Simulation summary

AlCr<sub>2</sub>Mo (Fm-3m, no. 225)
functional: PET-OMat-S (machine-learned potential)
average volume per atom: 13.7 Å^3/atom

SnCl3Br (Pmn21), at 1.5 GPa
functional: DFT-LDA
average volume per atom: 26.3 Å^3/atom

NaIr3B (P6/mmm)
functional: GGA-PBEsol
average volume per atom: 14.0 Å^3/atom

Li4PbSb2 (R-3m)
functional: r²SCAN
average volume per atom: 22.7 Å^3/atom